Computed values

Al₃AgY₄, film with its surfaces parallel to the (110) planes, approximately 10 Å thick
functional: hybrid DFT (HSE06)
calculated band gap: 0.00 eV

PtLaAs in #194, Pb_{As}, 1 in every 12 substituted
functional: PET-OMat-S (machine-learned potential)
substitution energy: 1.97 eV